With ωB97X-D3(BJ), we obtain for the TS of the protolysis Mo(OH)₂F₄(g) + H₂O(g) → Mo(OH)₃F₃(g) + HF(g) (singlet reaction channel) a breaking Mo–F bond length of 2.23 Å, a Mo–F Mayer BO (bond being broken) of 0.44, a breaking H–O bond length of 1.27 Å, a H–O Mayer BO (bond being broken) of 0.36, a Mo-O distance (forming bond) of 2.05 Å and a Mayer bond order of the forming Mo-O bond of 0.76. With ωB97X-D3(BJ), we obtain for the activated complex through which MoO₂F₂ and TiCl₄ exchange ligands in the gas phase to form MoO₂ClF and TiCl₃F (elementary reaction 2 of 2 in the spin-singlet route) a Mo–F separation for the bond that undergoes scission in the reaction of 2.11 Å, a Mayer bond order of the Mo–F bond broken in the reaction of 0.30, a Ti–Cl separation for the bond that undergoes scission in the reaction of 2.46 Å, a Mayer bond order of the Ti–Cl bond broken in the reaction of 0.56, a Mo-Cl bond distance (bond that forms during the reaction) of 2.45 Å and a Mo–Cl Mayer BO (bond made in the reaction) of 0.61.